According to r2SCAN+D3(BJ), TeAsCl (P3m1) has a volume per atom of 27 Å³/atom.
According to rVV10, C<sub>6</sub>H<sub>5</sub>I<sub>2</sub>N (P2<sub>1</sub>2<sub>1</sub>2<sub>1</sub>) ((010) in-plane biaxial strain of +2%) has an electron effective mass of 1.75 m0.
At the DFT-HSE06 level, Tl<sub>2</sub>PdS<sub>2</sub> (Cmc2<sub>1</sub>) (keeping the K<sub>2</sub>PdS<sub>2</sub> lattice) shows a calculated smallest direct gap of 0.949 eV.
At the DFT-PBEsol level, Cs2AgBiBr6 (Fm-3m) (+1% biaxial strain in the (111) plane) shows an a-axis length of 11.22 angstrom, a mass per unit volume of 4.998 g cm⁻³, a mean nearest-neighbor separation of 3.005 angstrom, a shortest Br nearest-neighbour distance of 2.763 angstrom, a maximum first-shell bond length around bromine of 2.847 angstrom and a strain perpendicular to the (111) plane of -1.187 %. In the lab, unstrained Cs2AgBiBr6 (cubic double perovskite, Fm-3m) shows a = 11.25 Å (single crystal, 298 K).
According to HSE12s, InScN<sub>2</sub> (P-6m2) (remark: doubtful: it includes the strain energy of another functional's geometry) has a ΔE relative to the P-3m1 ordered structure (50% unlike pairs) of 20.41 meV atom⁻¹.
According to DFT-r2SCAN, hexagonal tungsten(VI) oxide (P6/mmm) ((11-20) in-plane biaxial strain of +1%) has an electron effective mass of 0.28 m0. Measurements on unstrained WO3 (P21/c) find an electron mass of 0.9 m_e (298 K, approximate value).
At the BEEF-vdW level, Cu2O (Pn-3m) (+2.25% shear strain between [110] and [001]) shows an electron effective mass of 0.89 m0. Experiment gives unstrained Cu2O (cuprite, Pn-3m) an electron mass of 0.99 m_e (polaron mass, before polaron correction).
According to AM05, SiPb (I-4m2) has a DOS within ~0.2 eV of E<sub>F</sub> of 0.467 states/eV per atom and a mean Fermi velocity ⟨v<sub>F</sub>⟩ of 12.19 10⁵ m/s.
At the DFT-r2SCAN level, RePd<sub>5</sub> (Cmmm) ((001) in-plane biaxial strain of +1.2%) shows a DOS within ~0.2 eV of E<sub>F</sub> of 0.859 states/eV per atom, a strain-induced change in total energy of 3.576 meV atom⁻¹ and an avg. in-plane stress (+ = tension) of 3.106 GPa.
According to DFT-HSE06, K2MgZrSe3S (C2/m) (C2/m order with 50% unlike pairs) has an energy per atom referenced to the Pm atomic arrangement of 12.01 meV atom⁻¹.
According to DFT-r2SCAN, potassium lanthanum sulfide (R-3m) has an elastic-constant Debye temperature T<sub>D</sub> of 286.6 K.
At the PBEsol+DMFT level, NiCo3B2 (Fmm2) shows a largest persistent d-electron local moment in the paramagnet of 0.465 μB, a largest instantaneous d-electron local moment of 1.491 μB and a quasi-particle mass in units of the bare band mass of 1.735.